{"compound": "ordered Cs0.5K0.5HCl2", "space_group": "I422, #97", "method": "WC", "remark": "doubtful", "hole mass (harmonic mean over directions) [m_e]": 1.505}